* Ba2P7Br in P21/m, Ge substituting for P (site 5 of 5), 1 in 28: BLYP+D3 (remark: doubtful: the moment doesn't fit the electron count, so bands are partly filled on this k-mesh) net spin moment of the cell 0.785 μB, largest spin moment on one atom 0.370 μB
* pyrite-type MgO2, lithium substituting for magnesium (LiMg), 1 in every 16 substituted: DFT-PBEsol net spin moment of the cell 0.998 μB, largest spin moment on one atom 0.061 μB
* MgSc2MoO6 in R3, No. 146, neutral magnesium antisite on the scandium site (MgSc) (site 1 of 2), periodic cell with 40 atoms: DFT-r2SCAN net spin moment of the cell 7 μB, largest spin moment on one atom 1.186 μB
* BeZn6S4Te3 in Cm, Cu substituting for Zn (site 3 of 6), 1 in 12: DFT-PBEsol (remark: doubtful) net spin moment of the cell 0.150 μB, largest spin moment on one atom 0.029 μB
* beta-NaFeO2-type MgSiN2, antimony substituting for magnesium (SbMg), with 25% antimony: optB86b-vdW net spin moment of the cell 0.978 μB, largest spin moment on one atom 0.220 μB
* bixbyite In2O3, nickel substituting for indium (NiIn) (site 1 of 2), 1 in every 16 substituted: DFT-r2SCAN (remark: doubtful) net spin moment of the cell 3 μB, largest spin moment on one atom 2.057 μB
* As2Te3, chlorine substituting for tellurium (ClTe) (3-fold site) in a sheet, with 8.33% chlorine: HISS (remark: doubtful) net spin moment of the cell 0.500 μB, largest spin moment on one atom 0.102 μB
* scheelite-type YVO4 in I41/a, neutral Y vacancy, 24-atom cell: LAK net spin moment of the cell 3 μB, largest spin moment on one atom 0.436 μB